compound & case & theory & remark & base-10 logarithm of the per-site net rate in s⁻¹ at 150 °C, assuming no competing reactions & base-10 logarithm of the per-site net rate in s⁻¹ at 250 °C, assuming no competing reactions & base-10 logarithm of the per-site net rate in s⁻¹ at 350 °C, assuming no competing reactions \\
\hline
a-SiO2 with a surface OH coverage of 4.1 per nm² & reaction [C6H4N3]* + HfCl4 → Cl* + [C6H4N3]HfCl3 at a full inhibitor layer of benzotriazole (bound by benzotriazole + OH* → C6H4N3* + H2O; 2.1 per nm²), less one molecule per cell,, 1.45 nm² cell, gas at 10 Pa & transition-state theory on optB88-vdW//r²SCAN+rVV10 & not checked against measurements; an unconfirmed saddle; one patch of a glass that a learned potential made; the reference layer relaxed to a lower form; the slab has a lower form; with estimated vibrations & -7.9 & -3.2 & -2.1 \\